First-principles data

Sr₃BaSb₂O(100) surface (space group I4mm, tetragonal), 12.4 Å film by BLYP+D3 => work function φ 1.71 eV
Zr₃HfS₆(010) surface (space group C2/m, monoclinic), 16.0 Å film by HSE06 hybrid DFT => work function φ 4.01 eV
Zr2TiN (space group Immm), (100) surface, 6.6 Å film by DFT (PBEsol) => work function φ 2.99 eV
ScInAl, (11-20) film, about 14 Å thick, with Cd for the outermost Al by DFT (PBEsol) => work function φ 4.37 eV
Ni₃Ti₂Si₄(110) surface (space group Cmce, orthorhombic), 7.0 Å film by HSE06 hybrid DFT => work function φ 4.62 eV
A15 Cr(001) surface, 10.7 Å film by HSE06 hybrid DFT => work function φ 4.91 eV [lab value: Cr (Im-3m): work function = 4.37 eV (300 K, photoelectric threshold)]
CuFeHf₂(110) surface (space group P4/mmm, tetragonal), 6.6 Å film by HSE06 hybrid DFT (remark: doubtful) => work function φ 3.96 eV
MoV₂B₄(100) surface (space group Immm, orthorhombic), 6.0 Å film by HSE12s => work function φ 4.61 eV
CoNi2Cu (space group R-3m), (11-20) surface, 7.4 Å film by DFT (PBEsol) => work function φ 4.49 eV
MgYNiCu (space group F-43m), (110) surface, 11.4 Å film by r2SCAN+rVV10 => work function φ 3.32 eV
AlCo₂Ta(110) surface (space group Fm3̄m, cubic), 6.2 Å film by r2SCAN meta-GGA => work function φ 4.58 eV
Ir₅W₄Mg(110) surface (space group P4/mmm, tetragonal), 3.9 Å film by DFT (PBEsol) => work function φ 4.71 eV
SnSbTe₃ (space group P2₁/m, monoclinic), sheet, 1 layer by DFT-LDA => work function φ 5.10 eV
VWAsP (space group Pmn21), (010) surface, 17.1 Å film by DFT-LDA => work function φ 4.82 eV
Ru₂SrGe₂(001) surface (space group Fddd, orthorhombic), 9.7 Å film by r2SCAN meta-GGA => work function φ 3.28 eV
MgSrSi(100) surface (space group Pnma, orthorhombic), 3.9 Å film by TASK (remark: doubtful) => work function φ 2.72 eV